Calculated properties

With HISS, we obtain for MnAu2Ga [Fm-3m, No. 225] (uniaxial [110] strain of +1.2%) a density of states within about 0.2 eV of the Fermi level of 0.248 states/eV per atom, a spin polarisation near the Fermi level of -14.38 % and a largest spin moment on one atom of 4.566 μB.
With DFT-HSE06, we obtain for Y2AgGa [P4/mmm, No. 123] a density of states within about 0.2 eV of the Fermi level of 0.504 states/eV per atom and a mean Fermi velocity of 4.751 10⁵ m/s.
With r2SCAN+D3(BJ)-ATM, we obtain for ScRhPdCu [Pmmm] a density of states within about 0.2 eV of the Fermi level of 0.487 states/eV per atom and a mean Fermi velocity of 4.636 10⁵ m/s.
Calculations on WGa2 [Cmcm, No. 63] with LAK yield a density of states within about 0.2 eV of the Fermi level of 0.222 states/eV per atom.
With WC, we obtain for beta-molybdenum digermanide [I4/mmm, No. 139] (uniaxial [001] strain of -1.6%) a density of states within about 0.2 eV of the Fermi level of 0.193 states/eV per atom and a mean Fermi velocity of 3.938 10⁵ m/s.
Calculations on TiOsCoGa [F-43m, No. 216] (in the TiFeCoGa lattice) with WC yield a density of states within about 0.2 eV of the Fermi level of 0.210 states/eV per atom, a mean Fermi velocity of 2.291 10⁵ m/s and a largest spin moment on one atom of 0.000 μB.
With DFT-r2SCAN, we obtain for ScIrCoAl [F-43m, No. 216] a density of states within about 0.2 eV of the Fermi level of 0.142 states/eV per atom and a mean Fermi velocity of 3.326 10⁵ m/s.
With DFT-r2SCAN, we obtain for VSnS2Te2 [P3m1] a density of states within about 0.2 eV of the Fermi level of 0.344 states/eV per atom, a spin polarisation near the Fermi level of 66.82 % and a largest spin moment on one atom of 1.504 μB.